Simulation summary

r2SCAN+rVV10 predicts that Rb2LiVS4 (space group Fddd) has a shear modulus of 10 GPa and a Young's modulus of 25 GPa.

r2SCAN+rVV10 gives C4P2F12 (space group P-1) a shear modulus of 6 GPa and a Young's modulus of 15 GPa.